crystal & space group & method & remark & net moment [μB/atom] \\
\hline
orthorhombic TcFe2B & Cmcm, orthorhombic & DFT (r2SCAN) & - & 0.00 \\
monoclinic TlSbSeS & P2_1/m, monoclinic & vdW-DF-cx & - & 0.00 \\
trigonal BiSc2AlTe5 & P3m1, trigonal & r2SCAN+rVV10 & - & 0.00 \\
tetragonal Cu3FeIn2Te6 & P-4m2, tetragonal & r2SCAN+rVV10 & - & 0.00 \\
triclinic Ta4SnAs5 & P1, triclinic & r2SCAN+rVV10 & - & 0.00 \\
cubic MnCuSn & F-43m, cubic & DFT (r2SCAN) & - & 1.37 \\
monoclinic Cu2RhTiO6 & P2_1, monoclinic & DFT (r2SCAN) & - & 0.00 \\
orthorhombic Ti3Ru2Ir3Si2O20 & Cmmm, orthorhombic & r2SCAN+U & the magnetic order is undecided & 0.08 \\
Sr2YCoO5 & Pbcm & r2SCAN+U & - & 0.00 \\
tetragonal Sr3SiO5 & P4/ncc, tetragonal & DFT (r2SCAN) & - & 0.00 \\
GaTiN & P3m1 & DFT (r2SCAN) & - & 0.00 \\
tetragonal Cu5Si2 & P4/mmm, tetragonal & DFT (r2SCAN) & - & 0.00 \\
orthorhombic HfZr8Os3B12 & Pmm2, orthorhombic & DFT (r2SCAN) & - & 0.00 \\
rhombohedral Zn3Mn5O8 & R-3m, rhombohedral & r2SCAN+U & - & 0.31 \\
orthorhombic Li2BeO2 & Ibam, orthorhombic & DFT (r2SCAN) & - & 0.00 \\
rhombohedral Hf4NbC5 & R-3m, rhombohedral & DFT (r2SCAN) & - & 0.00 \\
monoclinic In3C & P2_1/c, monoclinic & DFT (r2SCAN) & - & 0.00 \\
Fe11O16 & Cc & r2SCAN+U & - & 0.52 \\
orthorhombic AlMoSiO5 & Pmc2_1, orthorhombic & DFT (r2SCAN) & - & 0.00 \\
CsMoO3F & I-42m & r2SCAN+rVV10 & - & 0.00 \\
triclinic La2SnO5 & P-1, triclinic & r2SCAN+rVV10 & - & 0.00 \\
PbSn3Se4 & Pm-3m & r2SCAN+rVV10 & - & 0.00 \\
monoclinic LaBi3O6 & Cm, monoclinic & r2SCAN+rVV10 & - & 0.00 \\
Ba2MnAuTe2F3 & C2/m & r2SCAN+rVV10 & - & 0.00 \\